wurtzite aluminium nitride [P63mc, No. 186], Ga_Al-Ca_Al pair, charge +1, spin 1, about C1 symmetry, nucleus: N with 3 Al at 1.91 to 1.94 Å and 1 Ca at 2.23 Å, 3.75 Å from the atom with the most spin by PBEsol on HSE06 geometries → isotropic ¹⁴N hyperfine coupling a 6.92 MHz, axial ¹⁴N hyperfine coupling b (A∥ = a + 2b) 12.2 MHz, quadrupole coupling eQVzz/h of ¹⁴N 3.20 MHz, net spin on the atom (in its Voronoi cell) 0.523 electrons
wurtzite gallium mononitride, H_i-Mn_Ga pair, charge +1, spin 2, about Cs symmetry, nucleus: N with 4 Ga at 1.98 to 2.02 Å and 1 Mn at 2.43 Å, 2.43 Å from the atom with the most spin by r2SCAN on HSE06 geometries (remark: in a test radical the isotropic part was over 25% off the all-electron value) → isotropic ¹⁴N hyperfine coupling a 8.01 MHz, axial ¹⁴N hyperfine coupling b (A∥ = a + 2b) 0.97 MHz